the NH₃-induced splitting of the Si–N bond in a water-solvated silicon nitride cluster (Si(NH₂)₂F-NHSiH₃) (3 further explicit waters, etchant at 1 mol/L, associative path) was studied in PBE0-D3(BJ)/SMD//B3LYP-D4 (remark: this method missed its lab check; the change with temperature is unreliable; probably overstates the barrier, as another protonated group would leave first; ωB97M-V's Si-N barriers are far below those from measured etch rates), where its log10 of the Eyring rate per bond in s⁻¹ (80 °C, 1 mol/L of etchant) equals -1.0. Within LC-ωPBE-D3(BJ)/SMD//B3LYP-D4, water attack facilitated by H₃PO₄(aq) on the SiN_x model cluster SiF₃-NHSiH₃ with rupture of the Si–N bond (3 further explicit waters, etchant at 1 mol/L, associative path) (remark: this method missed its lab check; the change with temperature is unreliable; ωB97M-V's Si-N barriers are far below those from measured etch rates) is found to have a log10 of the Eyring rate per bond in s⁻¹ (80 °C, 1 mol/L of etchant) of 6.4 and a log10 of the Eyring rate per bond in s⁻¹ (160 °C, 1 mol/L of etchant) of 5.8. Within r²SCAN-D4/SMD//B3LYP-D4, the aqueous oxidation of the Ge-H bond of Ge(OH)3-H by H2O2 (3 further explicit waters, etchant at 1 mol/L, multistep oxidation) (remark: this method missed its lab check; the change with temperature is unreliable; ωB97M-V's barriers for Ge and SiGe are far above those from measured etch rates) is found to have a log10 of the Eyring rate per bond in s⁻¹ (80 °C, 1 mol/L of etchant) of -2.4. hydrolytic cleavage of the silicon–nitrogen bond of the SiCN model compound Si(NH₂)₃-NHCH₃ by H2O in an aqueous medium (3 further explicit waters, in pure water, associative path) was studied in LC-ωPBE-D3(BJ)/SMD//B3LYP-D4 (remark: this method missed its lab check; the change with temperature is unreliable; ωB97M-V's Si-N barriers are far below those from measured etch rates), where its log10 of the Eyring rate per bond in s⁻¹ (80 °C, in pure water) equals 2.6 and its log10 of the Eyring rate per bond in s⁻¹ (160 °C, in pure water) equals 3.0. Within LC-ωPBE-D3(BJ)/SMD//B3LYP-D4, the reaction in water in which H₂O₂, acting with HF, oxidizes the Ge–Si bond of GeH₂(SiH₃)-SiH₃ (a molecular model of SiGe) (3 further explicit waters, etchant at 1 mol/L, its parts already together, one-step oxidation) (remark: this method missed its lab check; the change with temperature is unreliable; ωB97M-V's barriers for Ge and SiGe are far above those from measured etch rates) is found to have a log10 of the Eyring rate per bond in s⁻¹ (80 °C, 1 mol/L of preassociated etchant) of -8.4. the HCl-induced splitting of the Si–N bond in a water-solvated silicon nitride cluster (Si(NHSiH₃)₂F-NHSiH₃) (3 further explicit waters, etchant at 1 mol/L, its parts already together, associative path) was studied in ωB97M-V/C-PCM//B3LYP-D4 (remark: this method missed its lab check; the change with temperature is unreliable; ωB97M-V's Si-N barriers are far below those from measured etch rates), where its log10 of the Eyring rate per bond in s⁻¹ (80 °C, 1 mol/L of preassociated etchant) equals 1.1. hydrolytic cleavage of the silicon–oxygen bond of the SiO₂ model compound SiF₃-OSi(OH)₃ facilitated by aqueous H₃PO₄ (3 further explicit waters, etchant at 1 mol/L, associative path) was studied in PBE0-D3(BJ)/SMD//B3LYP-D4 (remark: this method missed its lab check; the change with temperature is unreliable), where its log10 of the Eyring rate per bond in s⁻¹ (80 °C, 1 mol/L of etchant) equals 4.6 and its log10 of the Eyring rate per bond in s⁻¹ (160 °C, 1 mol/L of etchant) equals 4.0. the aqueous cleavage of the Si-C bond of Si(OH)3-CH2OH (a cluster model of a low-k film, as made or after a plasma) by OH⁻ (3 further explicit waters, etchant at 1 mol/L, associative path) was studied in r²SCAN-D4/SMD//B3LYP-D4 (remark: this method missed its lab check; the change with temperature is unreliable), where its log10 of the Eyring rate per bond in s⁻¹ (80 °C, 1 mol/L of etchant) equals -4.5. the aqueous cleavage of the Si-C bond of Si(OH)3-CH=CH2 (a cluster model of a low-k film, as made or after a plasma) by HF (3 further explicit waters, etchant at 1 mol/L, associative path) was studied in ωB97M-V/C-PCM//B3LYP-D4 (remark: this method missed its lab check; the change with temperature is unreliable), where its log10 of the Eyring rate per bond in s⁻¹ (80 °C, 1 mol/L of etchant) equals -9.9. Within r²SCAN-D4/SMD//B3LYP-D4, the aqueous cleavage of the Ge-S bond of Ge(OH)3-SGeH3 (a cluster model of sulfur-passivated germanium) by HF (3 further explicit waters, etchant at 1 mol/L, associative path) (remark: this method missed its lab check; the change with temperature is unreliable; a lower path may exist) is found to have a log10 of the Eyring rate per bond in s⁻¹ (80 °C, 1 mol/L of etchant) of 2.1. the aqueous cleavage of the B-O bond of B(OH)2-OPO(OH)2 (a cluster model of borophosphosilicate glass) by OH⁻ (3 further explicit waters, etchant at 1 mol/L, associative path) was studied in r²SCAN-D4/SMD//B3LYP-D4 (remark: this method missed its lab check; the change with temperature is unreliable), where its log10 of the Eyring rate per bond in s⁻¹ (80 °C, 1 mol/L of etchant) equals 8.6. the aqueous cleavage of the Sn-O bond of Sn(CH3)(OH)2-OSn(OH)2CH3 (a cluster model of a tin-oxo resist) by water (helped by NH3) (3 further explicit waters, etchant at 1 mol/L, hydrolysis) was studied in LC-ωPBE-D3(BJ)/SMD//B3LYP-D4 (remark: this method missed its lab check; the change with temperature is unreliable; rough, as its top isn't a saddle; the metal has fewer neighbors than in many solids, so may react far more easily than its film; the metal may hold too few waters; ωB97M-V's barriers on metals are below measured ones; forms with a further bridge, which can be much lower, were left out), where its log10 of the Eyring rate per bond in s⁻¹ (80 °C, 1 mol/L of etchant) equals 9.6. Si-H cleavage by H2O(l) in Si(OH)₂F-H (3 further explicit waters, in pure water, associative path) was studied in LC-ωPBE-D3(BJ)/SMD//B3LYP-D4 (remark: this method missed its lab check; the change with temperature is unreliable), where its log10 of the Eyring rate per bond in s⁻¹ (80 °C, in pure water) equals -1.2 and its log10 of the Eyring rate per bond in s⁻¹ (160 °C, in pure water) equals -0.2. Within r²SCAN-D4/SMD//B3LYP-D4, the wet-etch step in which H₂SO₄ in water breaks the Ge-O bond of the GeO₂ cluster model Ge(OH)₃-OGe(OH)₃ (3 further explicit waters, etchant at 1 mol/L, its parts already together, associative path) (remark: this method missed its lab check; the change with temperature is unreliable) is found to have a log10 of the Eyring rate per bond in s⁻¹ (80 °C, 1 mol/L of preassociated etchant) of 7.0 and a log10 of the Eyring rate per bond in s⁻¹ (160 °C, 1 mol/L of preassociated etchant) of 5.9. the aqueous cleavage of the Hf-O bond of Hf(OH)3-OHf(OH)3 (a cluster model of HfO2) by HF (3 further explicit waters, etchant at 1 mol/L, a path on which the metal first binds the new group) was studied in r²SCAN-D4/SMD//B3LYP-D4 (remark: this method missed its lab check; the change with temperature is unreliable; the metal has fewer neighbors than in many solids, so may react far more easily than its film; the metal may hold too few waters; ωB97M-V's barriers on metals are below measured ones; forms with a further bridge, which can be much lower, were left out), where its log10 of the Eyring rate per bond in s⁻¹ (80 °C, 1 mol/L of etchant) equals 5.2. the aqueous cleavage of the Si-O bond of Si(CH3)2-O in the ring Si(CH3)2O(SiH2O)2 (a cluster model of a low-k organosilicate) by water (helped by H3PO4) (3 further explicit waters, etchant at 1 mol/L, direct path with no adduct) was studied in LC-ωPBE-D3(BJ)/SMD//B3LYP-D4 (remark: this method missed its lab check; the change with temperature is unreliable), where its log10 of the Eyring rate per bond in s⁻¹ (80 °C, 1 mol/L of etchant) equals -2.1 and its log10 of the Eyring rate per bond in s⁻¹ (160 °C, 1 mol/L of etchant) equals -1.2.